Computed values

HfTiPt9In in I4/mmm, at p = 4 GPa
functional: r²SCAN
change in volume: -1.584 %

CdHfN2 in I4_1/amd
functional: PET-MAD-S 1.6 (machine-learned potential)
remark: without LO-TO splitting
highest zone-center phonon: 529 cm-1

C9F5N in P-1
functional: r²SCAN
remark: doubtful
hole mass (harmonic mean over directions): 8.110 m_e

MnFe3Co3Pt in Pmm2, +1.6% biaxial strain in the (010) plane
functional: BEEF-vdW
density of states within about 0.2 eV of the Fermi level: 0.820 states/eV per atom
spin polarisation near the Fermi level: -46.13 %
largest spin moment on one atom: 3.025 μB
energy relative to the unstrained cell: 6.166 meV/atom
mean in-plane stress, positive in tension: 4.968 GPa

BaTiSe3 in P63/mmc
functional: GGA-PBEsol
volume: 24.7 Å³/atom

C8H28F10N4O2Ti2 in P21/c, at 2.5 GPa
functional: GGA-PBEsol
remark: not the ground state; doubtful
largest spin moment on one atom: 0.682 μB

CdCN2 in R-3m
functional: GGA-PBEsol
bulk modulus: 98 GPa

Mn2Fe5In in I4/mmm, using the Mn2Fe5Al cell parameters
functional: HSE12
remark: doubtful: the cell isn't fully relaxed
calculated band gap: 0.00 eV